## SrLaMgTaO6 (C2/m)
r2SCAN results
net magnetic moment μ: 0.0 μB/atom

## Na2TiF6 (P-31m)
r2SCAN results
net magnetic moment μ: 0.0 μB/atom

## CsCdClF2 (P4/mmm)
r2SCAN results
net magnetic moment μ: 0.0 μB/atom

## Mn7V2O10 (P-1)
PBE+U results
remark: the magnetic order is undecided
net magnetic moment μ: 0.1 μB/atom

## Te2S3 (Pnma)
r2SCAN+rVV10 results
net magnetic moment μ: 0.0 μB/atom

## Ca2Ni7 (R-3m)
r2SCAN results
net magnetic moment μ: 0.3 μB/atom

## Sr3Al2P4 (C2/c)
HSE06 results
net magnetic moment μ: 0.0 μB/atom

## AuScO2 (R-3m)
r2SCAN results
net magnetic moment μ: 0.0 μB/atom

## ZnMnTiO4 (Imma)
r2SCAN+U results
net magnetic moment μ: 0.0 μB/atom

## ordered AgI0.5Br0.5 (Pmmm)
r2SCAN+rVV10 results
net magnetic moment μ: 0.0 μB/atom

## Na2CO3 (Pmmn)
PBE results
net magnetic moment μ: 0.0 μB/atom

## MoO3 (Pm)
r2SCAN+U+rVV10 results
net magnetic moment μ: 0.0 μB/atom